Calculated properties

Calculations on the (010) face of Ru<sub>2</sub>SnSeS<sub>2</sub> [Pc, monoclinic] (t<sub>film</sub> = 18.1 Å) with PBEsol yield a mean distance to the nearest neighbour of 2.345 Å, a distance between the film's outermost nuclei of 16.81 Å and a shortest distance between two atoms of 2.201 Å.

With PBE, we obtain for the (110) surface of Cr2CoAl [F-43m] (4.0 Å film) (remark: doubtful) a mean distance to the nearest neighbour of 2.182 Å, a distance between the film's outermost nuclei of 2.630 Å and a shortest distance between two atoms of 1.995 Å.

Calculations on the (100) face of HfTiO<sub>4</sub> [C2/m, monoclinic] (t<sub>film</sub> = 18.1 Å) with PBEsol yield a mean distance to the nearest neighbour of 1.895 Å, a distance between the film's outermost nuclei of 16.42 Å and a shortest distance between two atoms of 1.713 Å.

Calculations on a sheet of Mn2SeTe [P4mm] (3 layers) with rev-vdW-DF2 yield a mean distance to the nearest neighbour of 2.423 Å, a height between the outermost atoms of 15.54 Å and a mean spacing of the layers of 6.102 Å.

With PBE, we obtain for a film, in (001) orientation, of Hg (approx. thickness 8 Å, Zn instead of the outermost Hg) a mean distance to the nearest neighbour of 2.726 Å, a height between the outermost atoms of 3.169 Å and a distance from a replaced site to the nearest atom of the rest of the film of 2.726 Å.

Calculations on an isolated sheet of NiPSe<sub>2</sub>S with PBE (remark: not the ground state) yield a mean distance to the nearest neighbour of 2.211 Å, a height between the outermost atoms of 3.227 Å, a lattice constant a of 6.085 Å, a lattice constant b of 10.47 Å, a mean distance from S to its nearest neighbour of 2.072 Å and a mean distance from Se to its nearest neighbour of 2.235 Å.

Calculations on the (010) face of WP<sub>2</sub> [Cmc2<sub>1</sub>, orthorhombic] (t<sub>film</sub> = 11.1 Å) with PBEsol yield a mean distance to the nearest neighbour of 2.277 Å, a distance between the film's outermost nuclei of 10.16 Å and a shortest distance between two atoms of 2.149 Å.

Calculations on a sheet of ZrSnS2Se2 [Pm] (1 layer) with PBE+D3(BJ) yield a mean distance to the nearest neighbour of 2.593 Å, a height between the outermost atoms of 3.232 Å, a lattice constant a of 3.690 Å and a lattice constant b of 6.531 Å.

Calculations on an isolated sheet of Ga<sub>6</sub>TeSe<sub>3</sub>S<sub>2</sub> [Cm, monoclinic] (1-layer) with PBE+D3(BJ) yield a mean distance to the nearest neighbour of 2.441 Å, a height between the outermost atoms of 4.983 Å and a lattice constant a of 6.517 Å.

With PBEsol, we obtain for the (110) face of L10 CoNi (t<sub>film</sub> = 3.4 Å) a mean distance to the nearest neighbour of 2.327 Å, a distance between the film's outermost nuclei of 1.609 Å and a shortest distance between two atoms of 2.301 Å.

With PBEsol, we obtain for the (10-10) surface of Mg3Li2Au [P-3m1] (16.1 Å film) a mean distance to the nearest neighbour of 2.766 Å, a distance between the film's outermost nuclei of 15.10 Å and a shortest distance between two atoms of 2.686 Å.

Calculations on the (110) face of Ta<sub>2</sub>O<sub>5</sub> [Cmmm, orthorhombic] (t<sub>film</sub> = 7.3 Å) with LDA yield a mean distance to the nearest neighbour of 1.884 Å, a distance between the film's outermost nuclei of 5.901 Å and a shortest distance between two atoms of 1.833 Å.